We ran r²SCAN+rVV10 on the etch step Cl(g) → Cl (on its neighbour Si), with none of the surface's bonds parted (the first reaction of Cl• near the Si-Si back bond of (*GeCl)(*Si)2SiCl) on Si0.5Ge0.5(100)-(2×1) with one Cl per dimer atom (near the site: one Si atom starts bonded to Si at 2.35, Ge at 2.38, Ge at 2.40, Ge at 2.40 Å, 1.22 nm² cell) (remark: this method missed its lab check on barriers; another bond may react more easily; its electronic state is in doubt; one random arrangement of the alloy; semilocal DFT tends to lower or remove radicals' barriers; the etchant has already bound at the start; the saddle covers only part of the step; the saddle may be that of another motion) and found that its backward reaction barrier is 0.26 eV.

We ran r²SCAN+rVV10 on the reaction AlMe2* → AlMe* + Me* (further dissociation; following AlMe3 → AlMe2* + Me*; the grafted Al is bonded to three O of the surface) on clean (0001) facet of α-phase Al2O3 (1.37 nm² cell) (remark: not checked against measurements; other bonds change too) and found that its backward reaction barrier is 0.37 eV.

We ran HSE06-D3(BJ)//r²SCAN+rVV10 with a ωB97M-V cluster correction on the etch step (*NH)Si(CH3)3 + HCl(g) → *NH2 + SiCl(CH3)3(g) (HCl breaking the last Si-N back bond) on α-cristobalite SiO2(101) slab terminated by 4.9 single Si–OH groups per nm² of surface (1.63 nm² cell) (remark: r2SCAN+rVV10 missed its lab check on barriers; a higher saddle may lie on the way; the saddle covers only a later part of the step; the saddle covers only part of the step) and found that its activation energy of the reverse reaction starting from the adsorbed products is 0.93 eV.

When a Si dangling bond (three O back bonds) near the SiO2/Si(001) interface (model 3) (3.6 Å into the amorphous SiO2 from interface 2, total charge 0, reaction: Si-H + NH3 → Si-NH2 + H2) is calculated with r²SCAN (remark: one path at one site in one model; the products have a lower arrangement; not checked against measurements), the activation energy for the reverse reaction, Ea,r is 1.68 eV.